First-principles data

hybrid DFT (HSE06) run on baddeleyite-type HfO₂, Sn-C pair (SnHf–CO), charge -1, spin 1/2, on the O site with 4 Hf at a mean 2.20 Å, about C1 symmetry, nucleus: Hf with 6 O at 2.05 to 2.28 Å and 1 C at 2.31 Å, 2.31 Å from the atom with the most spin (remark: this charge is never the stable one) finished: integrated spin magnetization in the atom's Voronoi volume = 0.073 electrons, Ns↑ − Ns↓ in the atom's PAW sphere = 0.003 electrons, Np↑ − Np↓ in the atom's PAW sphere = 0.008 electrons, integrated d spin density inside the atomic PAW sphere = 0.054 electrons
hybrid DFT (HSE06) run on 3C-SiC, vacancy-P pair (VC–PSi), 3C polytype, charge +2, spin 1/2, about C3v symmetry, nucleus: Si with 4 C at 1.87 to 1.91 Å, 3.03 Å from the atom with the most spin, mean of 3 alike finished: integrated spin magnetization in the atom's Voronoi volume = 0.017 electrons, Ns↑ − Ns↓ in the atom's PAW sphere = 0.002 electrons, Np↑ − Np↓ in the atom's PAW sphere = 0.008 electrons, integrated d spin density inside the atomic PAW sphere = 0.003 electrons